First-principles data

* gas-phase dissociation GaMe2(O2CH)⁺ → GaMe2 + O2CH⁺ (rearranged): ωB97M-V//ωB97X-D3(BJ) (remark: not checked against measurements) D(0 K) 3.32 eV
* gas-phase dissociation BH(NHMe)2⁺ → BH(NHMe)⁺ + NHMe: ωB97M-V//ωB97X-D3(BJ) (remark: not checked against measurements) D(0 K) 3.53 eV